Task: estimate the transition-state theory on r2SCAN+rVV10 result for the reaction (O)2GaMe* + H2O → (O)2Ga(OH)* + CH4 (co-reactant's ligand exchange; following O-H* + GaMe3 → O-GaMe2* + CH4 and then O-H* + O-GaMe2* → (O)2GaMe* + CH4; the grafted Ga is bonded to two O of the surface) on amorphous SiO₂ with a surface OH density of 4.1 nm⁻² (1.45 nm² cell) (remark: this method missed its lab check on barriers; one patch of a glass that a learned potential made).
Answer: base-10 logarithm of the forward reaction rate (s⁻¹ per vacant site) for the gaseous reactant at 1 Torr and 300 °C -2.4, base-10 logarithm of the forward reaction rate (s⁻¹ per vacant site) for the gaseous reactant at 1 Torr and 400 °C -1.6, common logarithm of the rate coefficient in s⁻¹ for reaction from the adsorbed state at T = 100 °C -7.9, common logarithm of the rate coefficient in s⁻¹ for reaction from the adsorbed state at T = 200 °C -3.5, common logarithm of the rate coefficient in s⁻¹ for reaction from the adsorbed state at T = 300 °C -0.6 and common logarithm of the rate coefficient in s⁻¹ for reaction from the adsorbed state at T = 400 °C 1.4

Task: estimate the transition-state theory on RPBE//r2SCAN+rVV10 result for the etch step (*Ge)3GeBr + HCl(g) → (*Ge)2GeBrCl + *GeH (HCl breaking the Ge-Ge back bond) on Ge(111) with one H bonded to every outermost Ge atom (1.25 nm² cell) (remark: r2SCAN+rVV10 missed its lab check on barriers).
Answer: log10 of the rate per vacant site in s⁻¹ for barrier crossing from the gas phase, 1 Torr and 25 °C -35.8, log10 of the rate per vacant site in s⁻¹ for barrier crossing from the gas phase, 1 Torr and 250 °C -19.1 and log10 of the rate per vacant site in s⁻¹ for barrier crossing from the gas phase, 1 Torr and 600 °C -10.2

Task: estimate the transition-state theory on RPBE//r2SCAN+rVV10 result for the reaction N-Si(SiCl3)Cl2* + NH2 → N-Si(SiCl3)Cl(NH2)* + Cl (ligand's substitution by a radical; following N-H* + Si2Cl6 → N-Si(SiCl3)Cl2* + HCl; the grafted Si is bonded to one NH of the surface; SiCl3 = trichlorosilyl) on (0001)-oriented beta-Si₃N₄ with surface concentrations of 6.0 NH₂/nm2 and 6.0 NH/nm2 (1.50 nm² cell) (remark: not checked against measurements; a barrierless path may exist).
Answer: base-10 logarithm of the forward reaction rate (s⁻¹ per vacant site) for the gaseous reactant at 1 Torr and 100 °C -7.7, base-10 logarithm of the forward reaction rate (s⁻¹ per vacant site) for the gaseous reactant at 1 Torr and 200 °C -5.6, base-10 logarithm of the forward reaction rate (s⁻¹ per vacant site) for the gaseous reactant at 1 Torr and 300 °C -4.3 and base-10 logarithm of the forward reaction rate (s⁻¹ per vacant site) for the gaseous reactant at 1 Torr and 400 °C -3.3

Q: What does transition-state theory on HSE06-D3(BJ)//r2SCAN+rVV10 give for the etch step H(g) → H (on its neighbour Si), with the surface's Si-Si parted (the first reaction of H• near the Si-Si back bond of (*Ge)(*GeCl)(*Si)SiCl) on Si0.5Ge0.5(100)-(2×1), with one Cl on each dimer atom (1.22 nm² cell) (remark: this method missed its lab check on barriers; a lower path may exist; another bond may react more easily; one random arrangement of the alloy; semilocal DFT tends to lower or remove radicals' barriers; the saddle may be that of another motion)?
A: The log10 of the rate per vacant site in s⁻¹ for barrier crossing from the gas phase, 1 Torr and 25 °C is 4.3, the log10 of the rate per vacant site in s⁻¹ for barrier crossing from the gas phase, 1 Torr and 250 °C is 4.7 and the log10 of the rate per vacant site in s⁻¹ for barrier crossing from the gas phase, 1 Torr and 600 °C is 5.0.

Task: estimate the transition-state theory on HSE06-D3(BJ)//r2SCAN+rVV10 with a CCSD(T) cluster correction result for the etch step (*Si)3Si(OH) + HF(g) → (*Si)2SiF(OH) + *SiH (HF breaking the Si-Si back bond) on OH-functionalized silicon (111) with a single Si-OH bond at each outermost atom (1.15 nm² cell) (remark: r2SCAN+rVV10 missed its lab check on barriers).
Answer: base-10 logarithm of the reaction rate in s⁻¹ per unoccupied site, starting from the gaseous reactant at 1 Torr and 250 °C -10.8, base-10 logarithm of the reaction rate in s⁻¹ per unoccupied site, starting from the gaseous reactant at 1 Torr and 600 °C -5.4, common logarithm of the rate coefficient in s⁻¹ for crossing the barrier from the adsorbed state at 25 °C -20.9, common logarithm of the rate coefficient in s⁻¹ for crossing the barrier from the adsorbed state at 250 °C -6.4 and common logarithm of the rate coefficient in s⁻¹ for crossing the barrier from the adsorbed state at 600 °C 1.4

Task: estimate the transition-state theory on r2SCAN+rVV10 result for the reaction O-WF5* + H2O → O-WF4(OH)* + HF (co-reactant's ligand exchange; following O-H* + WF6 → O-WF5* + HF; the grafted W is bonded to one O of the surface) on hydroxylated α-Al₂O₃(0001), with 15.3 bridging OH per nm² (1.37 nm² cell) (remark: this method missed its lab check on barriers).
Answer: base-10 logarithm of the forward reaction rate (s⁻¹ per vacant site) for the gaseous reactant at 1 Torr and 100 °C -1.9, base-10 logarithm of the forward reaction rate (s⁻¹ per vacant site) for the gaseous reactant at 1 Torr and 200 °C -1.3, base-10 logarithm of the forward reaction rate (s⁻¹ per vacant site) for the gaseous reactant at 1 Torr and 300 °C -1.0, base-10 logarithm of the forward reaction rate (s⁻¹ per vacant site) for the gaseous reactant at 1 Torr and 400 °C -0.7, common logarithm of the rate coefficient in s⁻¹ for reaction from the adsorbed state at T = 100 °C -0.6 and common logarithm of the rate coefficient in s⁻¹ for reaction from the adsorbed state at T = 200 °C 1.8